According to ωB97M-V//r²SCAN+rVV10, HfCl4 adsorbed on a full inhibitor layer of FC6H4NH2 (bound by FC6H4NH2 + OH* → C6H5NF* + H2O; 3.3 per nm²) on amorphous HfO₂ surface bearing 6.7 OH groups per nm² (1.19 nm² cell) (remark: not checked against measurements; it binds more strongly between the inhibitors; one patch of a glass that a learned potential made) has a molecular adsorption energy (negative if bound) of -0.84 eV.